DFT results

Calculations on La5Si2Bi (I4/mcm) with r2SCAN yield a Bi magnetic moment of -0.03 μ_B.